{"compound": "TiVS2", "system": "(010) thin film, ≈12-Å-thick layer with the outermost Ti substituted by Hf, indices in the ordered crystal's lattice basis", "method": "GGA-PBE", "DOS near EF (about ±0.2 eV) [states/eV per atom]": 0.719}
{"compound": "GeSi3O8", "space_group": "Cmmm", "system": "neutral silicon vacancy (VSi) (site 1 of 2), 24-site supercell, all Δμ = 0 relative to the elemental phases", "method": "rSCAN", "remark": "doubtful: it includes the strain energy of another functional's geometry", "ΔEf [eV]": 14.9}
{"compound": "Hf2NbTi5Si8", "space_group": "Pmm2", "system": "Y substituting for Hf (site 1 of 2), 1 in 4", "method": "r²SCAN", "lattice parameter a [angstrom]": 3.639, "b-axis lattice constant [angstrom]": 7.530, "lattice constant c [angstrom]": 9.270, "mean dopant–neighbour distance over the 12 closest atoms [angstrom]": 3.015, "relative change in volume per atom [%]": 1.810}
{"compound": "Cd3Zn2S5", "space_group": "Cm", "method": "HSEsol", "calculated band gap Eg [eV]": 2.2}
{"compound": "Ti2Si3C5", "space_group": "P3m1", "system": "scandium-for-titanium substitution (ScTi) (site 1 of 2), 1 out of 6", "method": "MS2", "remark": "doubtful: it includes the strain energy of another functional's geometry", "energy of substitution [eV]": 1.5}
{"compound": "Cu2ZnSnS4", "space_group": "I-4", "system": "neutral zinc vacancy (VZn), 32-atom supercell", "method": "GGA-PBE", "remark": "doubtful: the moment doesn't fit the electron count, so bands are partly filled on this k-mesh", "cell spin magnetic moment [μB]": 0.523, "largest local spin magnetic moment μ_spin [μB]": 0.042}
{"compound": "PtPdSi2", "space_group": "Pmn21", "system": "(100) surface, 5.3 Å film", "method": "GGA-PBEsol", "γ_surf [J/m2]": 1.6}
{"compound": "4H-Ag", "system": "(10-10) slab, 9.9 Å thick", "method": "GGA-PBEsol", "γ_surf [J/m2]": 1.0, "expt.": "Ag (Fm-3m): mean surface energy = 1.14 J/m² (crystal-vapor)"}
{"compound": "MgIn3", "space_group": "I4/mmm", "system": "(100) slab, 9.2 Å thick", "method": "GGA-PBE", "γ_surf [J/m2]": 0.4}
{"compound": "BiVSe4", "space_group": "P2/m", "method": "DFT-LDA", "remark": "doubtful: the cell's symmetry or starting geometry may have kept it from a lower structure", "DOS near EF (about ±0.2 eV) [states/eV per atom]": 0.491, "largest local spin magnetic moment μ_spin [μB]": 0.001, "spin polarization near the Fermi level [%]": 29.28}
{"compound": "AlGa3O6", "space_group": "Cm", "system": "neutral O vacancy (site 6 of 6), 30-atom cell", "method": "GGA-PBEsol", "average outward displacement of the defect's nearest neighbors [angstrom]": -0.035, "maximum host-atom displacement [angstrom]": 0.404}
{"compound": "CsSbF6", "space_group": "R-3", "system": "(11-20) slab, 3.8 Å thick", "method": "optB88-vdW", "calculated Eg (direct) [eV]": 4.630}
{"compound": "K2HfCl6", "space_group": "Fm-3m", "method": "HSE", "calculated band gap Eg [eV]": 5.4}
{"compound": "Cs4Pb2SnGeI12", "space_group": "Pm", "method": "SevenNet-0 (machine-learned potential)", "E_f [eV/atom]": -1.1}
{"compound": "LaFe2Ge2", "space_group": "I4/mmm", "system": "(100) surface, 10.2 Å film", "method": "optB88-vdW", "remark": "doubtful", "work function [eV]": 4.2}
{"compound": "HfZrN2", "space_group": "C2/m", "system": "(010) slab, 4.8 Å thick", "method": "PET-OMat-S (machine-learned potential)", "γ_surf [J/m2]": 2.0}
{"compound": "Sc2InGa3N6", "space_group": "Pm", "system": "aluminum-for-gallium substitution (AlGa) (site 3 of 3), 1 out of 6", "method": "GGA-PBEsol", "energy of substitution [eV]": -2.1}
{"compound": "Al4AsP3", "space_group": "P-43m", "method": "GGA-PBE", "calculated band gap Eg [eV]": 1.3}
{"compound": "beta-MgPd3", "space_group": "Pm-3m", "system": "neutral palladium vacancy (VPd), 32-atom simulation cell, Pd-rich chemical potentials", "method": "PET-OMat-S (machine-learned potential)", "ΔEf [eV]": 1.3}
{"compound": "rock salt NbC", "space_group": "Fm-3m", "system": "(001) slab, 9.0 Å thick", "method": "r²SCAN", "DOS near EF (about ±0.2 eV) [states/eV per atom]": 0.367}
{"compound": "MgPb", "space_group": "Pmma", "system": "(001) slab, 10.7 Å thick", "method": "DFT-LDA", "work function [eV]": 3.7}
{"compound": "Ge4TeSe3", "system": "sheet", "method": "DFT-LDA", "E_f [eV/atom]": 0.0}
{"compound": "Al2Si2O7", "system": "(001) film, about 9 Å thick (on the ordered crystal's own axes), with Sc for the outermost Al", "method": "PW91", "E_vac − E_VBM [eV]": 3.1}
{"compound": "TaNb4Ru5", "space_group": "C2/m", "method": "GGA-PBEsol", "average volume per atom [Å³/atom]": 15}